Calculated properties

Task: estimate the ωB97X-D3(BJ) result for the SiHCl$_2$OCH$_3$ + CH$_3$OH → SiCl$_2$(OCH$_3$)$_2$ + H$_2$ TS (protolysis, gas phase) (on the singlet surface).
Answer: distance between the Si and H atoms of the bond being broken 1.68 angstrom, Si–H Mayer BO (bond being broken) 0.57, distance between the H and O atoms of the bond being broken 1.15 angstrom, H–O Mayer BO (bond being broken) 0.47, incipient Si–O bond distance 1.79 angstrom and Mayer bond order (MBO) of the Si–O bond being formed 0.78

Q: What does rev-vdW-DF2 with HSE06 band edges give for a Cl interstitial defect (Cl$_{\mathrm{i}}$) in Y$_3$Al$_5$O$_{12}$ garnet (each chemical potential set to the energy per atom of the pure element) (remark: a lower state may be missing; the guest may have taken a host atom's site; not checked against measurements)?
A: The most stable charge state with the Fermi level at midgap is 0.00 e.

Q: What does r2SCAN with HSE06 band edges give for Re on Al's site in ScAl7N8 in Cm (an ordered alloy, on the 2a site with 4 N neighbours at a mean 1.91 Å, in the growth that favours it most, with chemical potentials relative to the elements of 0 eV for Re and -2.23 eV for Al) (remark: the host itself is unstable; the chemical potentials are unsure; an unsure finite-size correction; not checked against measurements)?
A: The formation energy at the VBM for charge state +4 is -2.82 eV, the formation energy at the VBM for charge state +3 is -2.53 eV, the formation energy at the VBM for charge state -3 is 18.11 eV and the formation energy at the VBM for charge state -4 is 23.90 eV.

Q: What does r2SCAN with half a core hole give for an O atom (neighbours Ga at 1.90 Å (which has 4 O), Ga at 1.91 Å (4 O), Zn at 1.95 Å (4 O), Zn at 2.27 Å (4 O); 1.59 Å from the defect) at an O vacancy (charge +2; the missing O was bonded to 1 In, 1 Ga and 2 Zn; nearest metals Zn at 2.1 Å, Zn at 2.3 Å, Ga at 2.3 Å, In at 2.6 Å and Ga at 2.9 Å) in amorphous phase of In-Ga-Zn-O with 1:1:4 cation stoichiometry (spectrum broadened by 1 eV, photon energies calibrated using the experimental ZnO peak) (remark: not checked against measurements; a learned potential made the glass)?
A: The cross section at the 1st of 3 maxima in the O K-edge NEXAFS spectrum is 1.45 Mb, the peak absorption cross section at the oxygen K edge (2nd peak out of 3) is 1.39 Mb and the photoabsorption cross-section σ at the 3rd of 3 O K-edge peaks is 0.46 Mb.

Q: What does PBEsol ΔSCF on r2SCAN+rVV10 geometries give for an N atom (in C8H21N2Sn; bonded to 2 C and Sn, and to Zn of the surface; one of 2 alike) of the adsorbed product of the step O-H* + Sn(tBu)(NMe2)3 → O-Sn(tBu)(NMe2)2* + HNMe2 on hydroxylated wurtzite ZnO(0001), with 5.6 bridging OH per nm² (coverage 0.92 per nm²) (remark: not checked against measurements; the slab has an unscreened polarization field; the product may have lower forms)?
A: The core-level N 1s binding-energy shift (relative to N bonded to 2 C and Sn in gaseous Sn(tBu)(NMe2)3) is -1.70 eV.

Task: estimate the r²SCAN result for vacancy-mediated migration of Ga in NbAl$_3$ (niobium trialuminide) in I4/mmm (substituting for Al, as a complex with a vacant Al site) (remark: not checked against measurements).
Answer: solute–vacancy binding energy (positive = attractive) 0.01 eV

Q: What does DD-PBE0 on HSE06 geometries give for the Si–C complex (Si$_{\mathrm{C}}$–C$_{\mathrm{i}}$) in C (carbon) in Fd-3m (charge +1, spin 1/2, about Cs symmetry, nucleus: C with 4 C at 1.36 to 1.54 Å, 2.31 Å from the atom with the most spin)?
A: The isotropic ¹³C hyperfine coupling constant is 34.6 MHz, the ¹³C anisotropic hyperfine parameter b (A∥ = a + 2b) is 3.28 MHz and the N↑ − N↓ in the atom's Voronoi cell is 0.021 electrons.

Q: What does PBE0-D3(BJ)/SMD//B3LYP-D4 give for the aqueous cleavage of the Si-N bond of Si(SiH3)3-NHSiH3 (a cluster model of silicon-rich nitride) by water (associative mechanism, in pure water, 3 extra water molecules treated explicitly) (remark: this method missed its lab check)?
A: The ΔG$_{RC}$ relative to isolated reactants (T = 25 °C) is 19.0 kJ/mol, the ΔG(separated reactants → intermediate adduct) at 25 °C is 95.0 kJ/mol and the Gibbs energy ΔG of the post-reactive complex relative to the reactants at infinite separation (25 °C) is -3.4 kJ/mol.

Q: What does transition-state theory with Eckart tunneling on ωB97M-V//ωB97X-D3(BJ) give for the gas-phase protolysis TaH2Cp2Cl + HCl → TaHCp2Cl2 + H2 (remark: this method missed its lab check on rates)?
A: The log10 of the fraction of collisions leading to reaction at 100 °C (high-pressure limit) is -13.7, the log10 of the fraction of collisions leading to reaction at 200 °C (high-pressure limit) is -11.7, the log10 of the fraction of collisions leading to reaction at 300 °C (high-pressure limit) is -10.3 and the log10 of the fraction of collisions leading to reaction at 400 °C (high-pressure limit) is -9.4.

Q: What does HSE06 give for an O vacancy near the interface of Al2O3 on In0.5Ga0.5As(110) (0.3 Å into the amorphous Al2O3 from interface 1, the upper (110) face of In0.5Ga0.5As against Al2O3, at a site bonded to 2 Al + 1 Ga) (remark: one site in one model; the carrier is trapped on other atoms nearby)?
A: The total spin magnetization in charge state +1 is 1 μ_B, the shortest distance between neighboring atoms across the vacancy, Al-Ga, charge state +1 is 2.55 angstrom and the largest atomic Hirshfeld spin population, on As, charge state +1 is 0.68 μ_B.

Task: estimate the RPBE result for Zn diffusion in Cu (bulk) (remark: the same calculation in r2SCAN missed its lab check).
Answer: substitutional zinc energy relative to the most stable zinc state there 0.00 eV and energy of the Zn_Cu–V_Cu pair relative to the most stable Zn state there 0.95 eV

Task: estimate the PBEsol ΔSCF on r2SCAN+rVV10 geometries result for a C atom (bonded to O and Mo; one of 5 alike) of intact adsorbed Mo(CO)6 on clean (010) surface of β-Ga$_2$O$_3$ (surface coverage 0.73 nm⁻²) (remark: not checked against measurements; the surface is metastable, as it has a lower form; less sure, as electrons probably drifted into a level that the hole pulls down).
Answer: C 1s CLS relative to the C bonded to O and Mo in gas-phase molybdenum hexacarbonyl -0.10 eV

Q: What does HSE06 give for a complex of Si-site Ga and Si-site vanadium in 4H-carborundum (4H polytype, charge -1, spin 1/2, on the hexagonal site of Si and the quasi-cubic site of Si, about Cs symmetry, nucleus: Si with 4 C at 1.86 to 1.89 Å, 3.1 Å from the atom with the most spin, mean of 4 alike) (remark: the isotropic part lacks core polarization)?
A: The smallest-magnitude principal value of the ²⁹Si hyperfine tensor is -24.5 MHz, the ²⁹Si A-tensor principal component of second-largest magnitude is -24.9 MHz and the ²⁹Si A-tensor eigenvalue of greatest magnitude is -29.4 MHz.

Task: estimate the r2SCAN+rVV10 result for the band of the Si-O stretch of OH bonded to Hf and Si (one mode per cell) at the reacting site after the step O-HfCl3* + NH3 → O-HfCl2(NH2)* + HCl (earlier: HfCl4 binds at O-H and loses Cl as HCl) on α-cristobalite SiO$_2$(101) surface with 4.9 single silanol groups per nm² (supercell cross-section 1.6 nm²) (remark: such values missed their lab check in r2SCAN+rVV10; the product may have lower forms).
Answer: harmonic frequency ω 836 cm^-1 and harmonic band position after H → D exchange 852 cm^-1

Q: What does r2SCAN+rVV10 give for barium-doped Hf$_{0.5}$Zr$_{0.5}$O$_2$, antipolar orthorhombic phase (Pbca), 3.12% of cation sites doped, 1.56% of oxygen sites vacant as compensation (epitaxially strained to the (001) plane of the polar phase at +3% biaxial strain, in its own lowest-energy orientation, single Zr$_{16}$Hf$_{15}$BaO$_{63}$ SQS) (remark: not checked against measurements)?
A: The min(a$_{pc}$, b$_{pc}$, c$_{pc}$) is 4.908 angstrom, the pseudocubic lattice parameter b$_{pc}$, with a$_{pc}$ ≤ b$_{pc}$ ≤ c$_{pc}$ is 5.194 angstrom and the length of the longest pseudocubic cell edge is 5.430 angstrom.

Q: What does RPBE//r2SCAN+rVV10 give for the reaction In(CH3)2* → InCH3* + CH3* (decomposition of an adsorbed fragment; the group's CH3 moves to a surface Si atom that is three or more bonds from its site, and its In atom bonds to a surface Si atom that is two bonds from its site) at the two atoms of one dimer (Si-In(CH3)2 and Si-CH3) on otherwise bare Si$_{0.5}$Ge$_{0.5}$(001)-2×1 surface, biaxially strained by −2.0% to match the in-plane lattice of Si (periodic surface cell, 2.36 nm²) (remark: not checked against measurements; a state with two lone dangling bonds may have a lower, spin-polarized form; one random arrangement of the alloy; the initial surface has a lower form)?
A: The reaction energy is -1.19 eV.